Simulation summary

YRhIn5 in P4/mmm, #123 was studied in r²SCAN, where its real relative permittivity (n² − k²) at 633 nm equals -1.4 and its imaginary permittivity ε″ at 633 nm equals 26. Within r²SCAN, CaNi4Sn12 in Im-3, #204 is found to have a formation energy of -0.14 eV/atom. Within r²SCAN, NiPd3Sb8 in R-3, #148 is found to have a Ni 3d orbital occupancy per atom of 8.9, a normalized first moment of the occupied Ni 3d projected density of states about EF of -2.31 eV, a Pd 4d orbital occupancy per atom of 9.2, a normalized first moment of the occupied Pd 4d projected density of states about EF of -3.77 eV, a Sb 5s orbital occupancy per atom of 1.7 and a normalized first moment of the occupied Sb 5s projected density of states about EF of -9.23 eV. SrS2 in Immm, #71 was studied in r2SCAN+rVV10, where its a-axis hole effective mass equals 0.51 m_0, its hole effective mass along the c axis equals 0.65 m_0 and its mh* along b equals 0.69 m_0. Within r2SCAN+U, NiMoO4 in P2_1/c, #14 is found to have a 46 component of the elastic stiffness tensor in Voigt notation of -0.9 GPa. Within r2SCAN+rVV10, TaV2Te6 in C2/m, #12 is found to have a mean Bader charge on tantalum atoms of 1.34 e, a mean Bader charge on vanadium atoms of 1.12 e and a mean Bader charge on tellurium atoms of -0.60 e. Within r²SCAN, TiV2Al3 in Cmmm, #65 is found to have a D(EF) of 0.48 per eV per atom. La2RhBi4 in P-4m2, #115 was studied in r2SCAN+rVV10, where its CIE L* equals 72, its CIELAB red-green coordinate a* equals 10, its CIELAB b* equals 8 and its C* value in CIELAB color space equals 13. Within r2SCAN+rVV10, BaGeP in P2_1/m, #11 is found to have an average atomic basin volume of barium from Bader analysis of 27.7 Å³, an average atomic basin volume of germanium from Bader analysis of 27.2 Å³ and an average atomic basin volume of phosphorus from Bader analysis of 33.9 Å³. Within r²SCAN, K2Li2ZrSe4 in C2/m, #12 is found to have an average atomic basin volume of potassium from Bader analysis of 21.9 Å³, an average atomic basin volume of lithium from Bader analysis of 3.5 Å³, an average atomic basin volume of zirconium from Bader analysis of 13.9 Å³ and an average atomic basin volume of selenium from Bader analysis of 38.9 Å³. HfZrBi4 in P2/m, #10 was studied in r2SCAN+rVV10, where its bulk resistivity times mean free path along the axis where the product is largest equals 132 ×10⁻¹⁶ Ω m². La3Mg2RuO9 in P2_1/c, #14 was studied in r²SCAN, where its hull distance equals 0.0 meV/atom, its E_coh equals 6.13 eV/atom and its ρ equals 6.34 g/cm^3. La6ZnGe2S14 in P3, #143 was studied in r2SCAN shifted to the HSE06 gap, where its n(0) equals 2.53, its electronic dielectric constant equals 6.38, its refractive index at 589 nm equals 2.68, its optical birefringence (λ → ∞) equals 0.008, its Δn at 589 nm equals 0.010 and its Abbe number Vd equals 13. Zr5AlPb2 in I4/mcm, #140 was studied in r²SCAN, where its d(log moment)/d(log volume) equals 9.62 and its bulk modulus of elasticity equals 105 GPa. Ce4US10 in I4/m, #87 was studied in r²SCAN, where its atomic volume equals 23.4 Å³/atom. La5Ru2Sb in I4/mcm, #140 was studied in r²SCAN, where its ε″ (interband, 3 eV) equals 17 and its ε″ (interband, 5 eV) equals 6.5. The 119Sn Mössbauer spectrum of La3Rh4Sn4 in I-43m was studied in r²SCAN, where its Sn isomer shift δ (vs. CaSnO3 or SnO2) equals 1.80 mm/s, its quadrupole splitting ΔEQ of Sn equals 1.70 mm/s, its principal EFG component Vzz at the Sn site equals -20.5 ×10²¹ V/m² and its tin electric field gradient (EFG) asymmetry parameter equals 0.00. Within r2SCAN+rVV10, KPdPSe4 in I4/mcm, #140 is found to have a formation energy of -0.58 eV/atom. Within r²SCAN, Ho2CF2 in P-3m1, #164 is found to have a principal EFG component Vzz at the C site of 0.049 ×10²¹ V/m², a carbon electric field gradient (EFG) asymmetry parameter of 0.00, a principal EFG component Vzz at the F site of 0.25 ×10²¹ V/m² and a fluorine electric field gradient (EFG) asymmetry parameter of 0.00. Within HSE06, Na2MnSe2 in Ibam, #72 is found to have a calculated E_gap of 3.01 eV. Ta2MnRu in P4/mmm, #123 was studied in r²SCAN, where its mean Bader charge on tantalum atoms equals 0.98 e, its mean Bader charge on manganese atoms equals -0.52 e and its mean Bader charge on ruthenium atoms equals -1.45 e. Sn3TeSe6 in P2_1/m, #11 was studied in r2SCAN+rVV10, where its 11 component of the elastic stiffness tensor in Voigt notation equals 40.2 GPa, its 12 component of the elastic stiffness tensor in Voigt notation equals 22.2 GPa, its 13 component of the elastic stiffness tensor in Voigt notation equals 18.4 GPa, its 22 component of the elastic stiffness tensor in Voigt notation equals 73.5 GPa, its 23 component of the elastic stiffness tensor in Voigt notation equals 16.9 GPa and its 33 component of the elastic stiffness tensor in Voigt notation equals 36.2 GPa. Within r²SCAN, Ca3Rh2Ge7 in Cmmm, #65 is found to have a mean Bader charge on calcium atoms of 1.39 e, a mean Bader charge on rhodium atoms of -0.96 e and a mean Bader charge on germanium atoms of -0.32 e. Within r²SCAN, Rb7CuAu4O2 in Immm, #71 is found to have an average atomic basin volume of rubidium from Bader analysis of 27.5 Å³, an average atomic basin volume of copper from Bader analysis of 21.7 Å³, an average atomic basin volume of gold from Bader analysis of 45.1 Å³ and an average atomic basin volume of oxygen from Bader analysis of 17.4 Å³.